compound & system & functional & remark & Ir 4f7/2 XPS peak position on a Fermi-referenced binding-energy scale calibrated with one measured line [eV] & Ir 4f7/2 BE shift from the substrate signal [eV] & initial-state Ir 4f7/2 chemical shift referenced to the substrate signal [eV] & final-state contribution to the Ir 4f7/2 core-level shift relative to the substrate peak [eV] \\
\hline
Ir(111)-(2×2) with 0.25 ML of O in fcc sites & surface Ir atom (bonded to H and 9 Ir; 1.2 Å below the adsorbate-free surface's top heavy atom) beside intact adsorbed SiMe3(NHSiMe3), at a coverage of 0.98/nm² & r2SCAN ΔSCF on r2SCAN+rVV10 geometries & its lab check passed, but had no case like this & 60.29 & -0.52 & -0.54 & 0.02 \\